Na3PaSe4 (#13) was studied in r2SCAN+rVV10, where its ΔH_f equals -1.53 eV atom⁻¹.

W2Be3Si (P63/mmc) was studied in r²SCAN, where its ΔH_f equals -0.29 eV atom⁻¹.

RbGd2F7 (#15) was studied in GGA-PBE, where its ΔH_f equals -3.80 eV atom⁻¹.

Within r²SCAN, Rb2HgPdF6 (P4/mbm) is found to have a ΔH_f of -2.15 eV atom⁻¹.

Within r2SCAN+U+rVV10, K3LiNiCl6 (#166) is found to have a ΔH_f of -1.84 eV atom⁻¹.

Within r²SCAN, Cs2TlCuF6 (#225) is found to have a ΔH_f of -2.38 eV atom⁻¹.

Within r²SCAN, ScMoFeB2 (#65) is found to have a ΔH_f of -0.44 eV atom⁻¹.

Li5Hg2As3Se12 (#82) was studied in r²SCAN, where its ΔH_f equals -0.55 eV atom⁻¹.

Bi2TeSe2 (#62) was studied in r2SCAN+rVV10, where its ΔH_f equals -0.35 eV atom⁻¹. When Bi2TeSe2 (R-3m) is measured, the formation enthalpy is -128 kJ/mol, or -0.265 eV/atom.

Cr2XeF10 (P-1) was studied in r2SCAN+U+rVV10, where its ΔH_f equals -2.16 eV atom⁻¹.

Within GGA-PBE, EuNi2Ru2B4 (#105) is found to have a ΔH_f of -0.33 eV atom⁻¹.

Within r²SCAN, Lu13Ni6 (#204) is found to have a ΔH_f of -0.22 eV atom⁻¹.